Calculated properties

r2SCAN gives a neutral Ag vacancy in LaAgAl (Pnma) (Ag-rich) (remark: ends as Al on Ag's site beside a vacancy of Al) a unrelaxed formation energy of 1.70 eV and a change of net moment of 0.0 μB.
r²SCAN+rVV10 gives a neutral Mg vacancy in ordered MgTe0.25Se0.75 (R3m, rhombohedral) (3a position, fractional coordinates 0, 0, 0, magnesium-rich environment) a unrelaxed formation energy of 4.35 eV and a change of net moment of 2 μB.
r2SCAN gives a neutral Ni vacancy in LaNiBN (P4/nmm, tetragonal) (in the nickel-rich limit) a unrelaxed formation energy of 2.11 eV and a change of net moment of 0.0 μB.
r2SCAN predicts that a neutral Sn vacancy in LaAlSn (I41md, tetragonal) (in the tin-rich limit) has a unrelaxed formation energy of 2.46 eV.
r2SCAN gives a neutral Si vacancy in CoNi3Si8 (Pm-3m, cubic) (in the silicon-rich limit) a unrelaxed formation energy of 1.48 eV and a change of net moment of 0.0 μB.
r²SCAN+rVV10 predicts that a neutral Ge vacancy in hexagonal GST-124 (in the germanium-rich limit) has a unrelaxed formation energy of 0.05 eV and a change of net moment of 0.0 μB.
r2SCAN gives a neutral Pr vacancy in Pr3Pd6Sb5 (Pmmn, orthorhombic) (2a position, fractional coordinates 0.25, 0.25, 0.24, praseodymium-rich environment) a unrelaxed formation energy of 4.26 eV and a change of net moment without 4f moments of 0.0 μB.
r²SCAN+rVV10 gives a neutral Te vacancy in Tl7Ag36Te22 (Fm-3m) (site 48i at 0.5 0.16 0.16, Te-rich) a unrelaxed formation energy of 1.90 eV and a change of net moment of 0.0 μB.
r2SCAN predicts that a neutral Zn vacancy in Zn3V2O8 (trizinc divanadate) (Cmce, orthorhombic) (4a position, fractional coordinates 0, 0, 0, zinc-rich environment) has a unrelaxed formation energy of 7.19 eV and a change of net moment of 0.0 μB.
r2SCAN predicts that a neutral O vacancy in shannonite (dilead oxide carbonate) (4a position, fractional coordinates 0.04, 0.82, 0.07, oxygen-rich environment) has a unrelaxed formation energy of 3.94 eV and a change of net moment of 0.0 μB.
r2SCAN gives a neutral Cu vacancy in ScCu4Sn (F-43m, cubic) (in the copper-rich limit) a unrelaxed formation energy of 0.50 eV and a change of net moment of 0.0 μB.
r2SCAN gives a neutral Ge vacancy in LaAl2Ge2 (P-3m1, trigonal) (in the germanium-rich limit) (remark: ends as Al on Ge's site beside a vacancy of Al) a unrelaxed formation energy of 2.64 eV.
r2SCAN predicts that a neutral Ca vacancy in huntite CaMg3(CO3)4 (in the calcium-rich limit) has a unrelaxed formation energy of 11.05 eV and a change of net moment of 2 μB.
r2SCAN gives a neutral Gd vacancy in GdO2 (C2/m) (Gd-rich) a unrelaxed formation energy of 14.70 eV and a change of net moment of 4 μB.
r2SCAN predicts that a neutral Pt vacancy in Sr3Pt2In2 (Pbcm, orthorhombic) (in the platinum-rich limit) has a unrelaxed formation energy of 2.23 eV and a change of net moment of 0.0 μB.
r2SCAN gives a neutral C vacancy in Nb4BC2 (Cmcm) (C-rich) a unrelaxed formation energy of 2.25 eV and a change of net moment of 0.0 μB.
r2SCAN predicts that a neutral Y vacancy in Y3Ni4B4C3 (I4/mmm) (site 2a at 0 0 0, Y-rich) has a unrelaxed formation energy of 4.80 eV and a change of net moment of 0.0 μB.
r2SCAN predicts that a neutral O vacancy in SnV2O7 (Pa-3, cubic) (Wyckoff 24d, x = 0.06, y = 0.7, z = 0.4, oxygen-rich growth) has a unrelaxed formation energy of 4.94 eV and a change of net moment of 0.0 μB.
r2SCAN gives a neutral Al vacancy in Sr11In3Al4 (Fm-3m, cubic) (in the aluminum-rich limit) a unrelaxed formation energy of 1.43 eV and a change of net moment of 1.3 μB.
r2SCAN predicts that a neutral Ge vacancy in ZrSi2-type hafnium digermanide (4c site (0, 0.44, 0.25), under Ge-rich conditions) has a unrelaxed formation energy of 1.27 eV.
r²SCAN+rVV10 gives a neutral Te vacancy in wurtzite magnesium telluride (in the tellurium-rich limit) a unrelaxed formation energy of 4.51 eV and a change of net moment of 0.0 μB.
r2SCAN predicts that a neutral O vacancy in Ca2Zr7O16 (R-3, rhombohedral) (6c site (0, 0, 0.42), under O-rich conditions) has a unrelaxed formation energy of 6.25 eV and a change of net moment of 0.0 μB.
r2SCAN predicts that a neutral O vacancy in ZrSi2O6 (C2/c, monoclinic) (at (0.14, 0.5, 0.96), Wyckoff 8f, μ_O at the O-rich limit) has a unrelaxed formation energy of 6.63 eV and a change of net moment of 0.0 μB.
r2SCAN gives a neutral Al vacancy in Heusler Co2TiAl (in the aluminum-rich limit) (remark: ends as Co on Al's site beside a vacancy of Co) a unrelaxed formation energy of 4.34 eV and a change of net moment of 0.8 μB.